First-principles data

Crystal; Symmetry; lab value; Functional; Calculated energy gap [eV]
calcite-type InBO3; R-3c; band gap 5.3 eV (calcite type, powder); HSE06@PBE; 4.62